{"compound": "rhombohedral Hg5S2Se2Te", "space_group": "No. 160", "method": "PBEsol", "formation energy [eV/atom]": -0.17}
{"compound": "tetragonal GeSi2", "space_group": "No. 141", "system": "under biaxial strain of +2.4% in the (001) plane, other dimensions fixed", "method": "r2SCAN", "calculated electronic band gap [eV]": 0.49}
{"compound": "trigonal In2SiGeO6", "space_group": "No. 157", "method": "r2SCAN+D3(BJ)-ATM", "formation energy [eV/atom]": -1.94}
{"compound": "orthorhombic NbB2", "space_group": "No. 59", "method": "r2SCAN+SOC", "volume [Å³/atom]": 10.6}
{"compound": "LaScO3", "space_group": "P-6m2", "method": "PET-MAD-S 1.6 (machine-learned potential)", "lowest zone-center optical phonon frequency (negative if imaginary) [cm^-1]": 114.5, "directionally averaged lattice thermal conductivity κ_L at 300 K [W/mK]": 11.33, "κ_L perpendicular to c at 300 K [W/mK]": 9.638, "lattice thermal conductivity parallel to c (300 K) [W/mK]": 14.70, "Tr(κ_L)/3 at 300 K with zero isotopic mass variance [W/mK]": 11.33}
{"compound": "cubic Rb2NaAlH6", "space_group": "No. 225", "method": "SevenNet-0 (machine-learned potential)", "volume [Å³/atom]": 14.8}
{"compound": "tetragonal ZrAu", "space_group": "No. 123", "method": "N12", "mean density of states in a window of roughly ±0.2 eV centred on E_F [states/eV per atom]": 1.118, "mean carrier speed at the Fermi energy [10⁵ m/s]": 5.034, "intraband plasma frequency ω_p (isotropic average) [eV]": 6.892, "free-carrier plasma energy in the ab plane [eV]": 7.217, "intraband plasma energy for polarisation parallel to the c axis [eV]": 6.189, "direction-averaged ρλ [10⁻¹⁶ Ω m²]": 6.100}
{"compound": "Si2Se", "space_group": "Cmcm", "system": "at 2 GPa", "method": "HSE06", "remark": "doubtful", "calculated electronic band gap [eV]": 0.37}
{"compound": "tetragonal NiAuSn", "space_group": "No. 139", "system": "+0.75% uniaxial deformation along [100]", "method": "r2SCAN", "calculated electronic band gap [eV]": 0.00}
{"compound": "orthorhombic PtSb2", "space_group": "No. 58", "method": "HSE06", "lowest zone-center optical phonon frequency (negative if imaginary) [cm^-1]": 78.80}
{"compound": "trigonal NbTa2W3", "space_group": "No. 164", "method": "r2SCAN", "volume [Å³/atom]": 16.8}
{"compound": "NbMoSi4", "space_group": "C2/m", "system": "at 3 GPa", "method": "optB88-vdW", "mean density of states in a window of roughly ±0.2 eV centred on E_F [states/eV per atom]": 0.275}
{"compound": "BaSrLaNbO6", "space_group": "Cm", "method": "r2SCAN", "average high-frequency dielectric constant": 4.399, "mean long-wavelength refractive index": 2.097}
{"compound": "Cs2HgSnTe4", "space_group": "I-42m", "method": "PET-OMAD-S (machine-learned potential)", "incompressibility [GPa]": 15}
{"compound": "tetragonal InAl2P2N", "space_group": "No. 119", "method": "HSE06", "calculated electronic band gap [eV]": 1.12}
{"compound": "monoclinic TaNbVN3", "space_group": "No. 8", "method": "SCAN+rVV10", "calculated electronic band gap [eV]": 0.00}